Simulation summary

Q: What does PBEsol ΔSCF on HSE06 geometries give for a Ge atom (bonded to 1 O at 1.78 Å and 3 Ge at 2.47 to 2.54 Å; 1.5 Å from the defect's centre; 1.2 Å into the Ge from the interface) at an O vacancy (charge 0; 0.1 Å into the amorphous GeO2 from the interface) in a stack of GeO2/Ge(001) (remark: atoms' shifts narrowly missed their lab check; one small model of the interface)?
A: The core-level Ge 2p binding-energy shift (relative to the same atom without the defect) is -0.17 eV, the initial-state part of the Ge 2p shift (relative to the same atom without the defect) is 0.12 eV and the final-state (screening) part of the Ge 2p shift (relative to the same atom without the defect) is -0.29 eV.

Q: What does r2SCAN with a full core hole give for an O atom (neighbours Ga at 1.90 Å (which has 4 O), Zn at 1.96 Å (4 O), In at 2.13 Å (5 O), Zn at 2.14 Å (4 O); 2.1 Å from the defect) at an O vacancy (charge +2; the missing O was bonded to 1 Ga and 2 Zn; nearest metals Zn at 2.0 Å, Ga at 2.1 Å, Zn at 2.3 Å, In at 3.5 Å and Ga at 3.6 Å) in amorphous oxide with a metal composition of In:Ga:Zn = 4:2:3 (remark: such values missed their lab check; a learned potential made the glass)?
A: The shift of the onset of the O K-edge absorption (relative to the same atom without the defect) is 0.97 eV and the shift of the centroid of the O K-edge absorption (relative to the same atom without the defect) is -0.35 eV.

Q: What does DD-PBE0 on HSE06 geometries give for a defect pair of Zr-site Ta and Zr-site Sr (TaZr–SrZr) in monoclinic ZrO2 (No. 14) (charge 0, spin 1/2, about C1 symmetry, nucleus: Ta with 7 O at 1.86 to 2.26 Å, part of the defect, 3.92 Å from the atom with the most spin) (remark: transition-metal guests' couplings missed their lab check; this charge is never the stable one; the PAW potential made test molecules' isotropic parts too large; the isotropic part lacks core polarization)?
A: The isotropic ¹⁸¹Ta hyperfine coupling a is -0.36 MHz.

Q: What does DD-PBE0 on HSE06 geometries give for Ti on Si's site next to interstitial O in 4H-SiC (P63mc) (4H polytype, charge +1, spin 1/2, on the quasi-cubic site of Si, about Cs symmetry, nucleus: Ti with 1 O at 1.93 Å and 5 C at 1.97 to 2.83 Å, part of the defect, 2.35 Å from the atom with the most spin) (remark: transition-metal guests' couplings missed their lab check; much of the isotropic part may be the PAW potential's error; the orbital term is left out, and may be large)?
A: The isotropic ⁴⁷Ti hyperfine coupling a is 11.5 MHz.

Task: estimate the LAK on r2SCAN geometries result for an O atom (bonded to 3 Ga; 3.34 Å from the defect) at an O vacancy (charge +2; the missing O was bonded to 3 Ga; nearest metals Ga at 1.9 Å, Ga at 2.2 Å, Ga at 2.6 Å, In at 2.8 Å and Ga at 3.1 Å) in a-In-Ga-O (cation ratio In:Ga = 1:2) (remark: such values missed their lab check; a learned potential made the glass; includes a lasting rearrangement of the glass).
Answer: quadrupole coupling C_Q of ¹⁷O 5.02 MHz

Q: What does DFT-r2SCAN give for polar orthorhombic (Pca21) HfO2 with S on 6.25% of the anion sites (stress-free, Hf32O60S4 cell, lowest unconstrained path found for polarization reversal in 32 formula units) (remark: not checked against measurements)?
A: The switching barrier is 28.6 meV per formula unit.

Task: estimate the r2SCAN on HSE06 geometries result for a defect pair of O-site F and Hf-site Al (FO–AlHf) in Hf1 O4 Zr1 (No. 7) (polar orthorhombic phase, Hf and Zr in alternate (001) planes, charge -1, spin 1/2, on the O site with 2 Hf and 1 Zr at a mean 2.11 Å, about C1 symmetry, nucleus: Zr with 7 O at 2.07 to 2.26 Å, 3.52 Å from the atom with the most spin).
Answer: net spin on the atom (in its Voronoi cell) 0.028 electrons

Q: What does PBE0-D3(BJ) on r2SCAN+rVV10 geometries give for the reaction La-O + CH3OH → La-OCH3 + H-O of one molecule with one La-O bond in amorphous LaAlO3 (at one 2.68 Å bond picked as typical, with the attacked La bonded to 6 O, and the leaving O to 1 Al and 3 La at angles of 92°, 100° and 141° to the bond) (remark: barely checked against measurements; a learned potential made the glass; other bonds change too; probably about 0.2 eV too low, to judge by coupled cluster on molecules; the search is unsure in glasses with a metal; the attacked bond doesn't fully break)?
A: The transition-state energy (relative to the free gas and the empty glass) is 2.66 eV and the activation barrier (from the molecule's lowest state beside the bond) is 0.85 eV.